crystal, space group, theory, result
K3PmSm2Se6, C2/m, r2SCAN+rVV10, dNN(Sm–Se) 2.93 Å; dNN(Pm–Se) 2.95 Å; dNN(K–Se) 3.28 Å
Mn2NiSe3, P21/m, r2SCAN+rVV10, mean Bader basin volume V_Bader of Ni 11.9 Å^3; mean Bader basin volume V_Bader of Mn 11.8 Å^3; mean Bader basin volume V_Bader of Se 26.8 Å^3
Sb2Po2Se, R-3m, r2SCAN+rVV10, n(Sb 5s) per atom summed over filled states 1.9; band center ε_5s − EF of occupied Sb states -8.92 eV; n(Sb 5p) per atom summed over filled states 2.7; band center ε_5p − EF of occupied Sb states -3.78 eV; n(Po 6p) per atom summed over filled states 4.1; band center ε_6p − EF of occupied Po states -2.75 eV
La5Te5S, C2/m, r2SCAN+rVV10, "plasma energy ħω_p 3.03 eV; vF,rms 5.11 ×10⁵ m/s; resistivity–mean free path product (ρλ) 28.7 ×10⁻¹⁶ Ω m²; minimum plasma frequency 2.55 eV; largest principal plasma frequency 3.59 eV; best-axis ρλ 22.5 ×10⁻¹⁶ Ω m²"